Calculations on the initial uptake of bis(tert-butylimido)bis(dimethylamido)molybdenum after the inhibitor 3-hexyne (100 Pa; a full layer wherever it stays) on bare TiN(100) vs. amorphous Al₂O₃ (7.2 OH nm⁻²) (at 10 Pa precursor) with transition-state theory on r2SCAN+rVV10 (no better than guessing on published processes) (remark: this method missed its lab check on sticking probabilities; first steps on ideal surfaces, not a film's selectivity; one patch of a glass that a learned potential made; the limits are for a further step that takes 1 s or no time; the slab has a lower form; this approach missed its lab check on selectivity; uptake on TiN(100) is rough) yield a lower end of the estimated range of log10 of the TiN(100) versus Al₂O₃ uptake-rate ratio at 250 °C of -26.3, a lower end of the estimated range of log10 of the TiN(100) versus Al₂O₃ uptake-rate ratio at 350 °C of -25.2, an upper limit of the common logarithm of the ratio of the uptake rate on the (100) surface of TiN to that on Al₂O₃ at 250 °C of -25.3 and an upper limit of the common logarithm of the ratio of the uptake rate on the (100) surface of TiN to that on Al₂O₃ at 350 °C of -22.4.